Simulation summary

With r2SCAN with HSE06 band edges, we obtain for Ba replacing K in KLiYF₅ [P2₁/c, No. 14] a (+1/0) charge transition level above the VBM of 8.70 eV, a (+1/0) charge transition level below the CBM of 0.86 eV, a (0/-1) charge transition level above the VBM of 9.25 eV and a (0/-1) charge transition level below the CBM of 0.31 eV.

Calculations on the AgAsSeO₆(0001) surface [P312, No. 149] (a half layer of Ag termination above 3 O, from the bulk band edges) with hybrid DFT (HSE06) yield an E_vac − E_VBM of 5.93 eV.

Calculations on the Ca₇Ni₄Sn₁₃(131) surface [P4/m, No. 83] (Ni termination above Ni and Sn) with DFT (r2SCAN) yield a work function Φ of 3.85 eV.

With hybrid DFT (HSE06), we obtain for F replacing Te in Cd₄Te₃Se [R3m, No. 160] (Wyck. 3a, frac. coords. 0 0 0.94) a (+1/0) charge transition level above the VBM of 1.18 eV and a (+1/0) charge transition level below the CBM of 0.01 eV.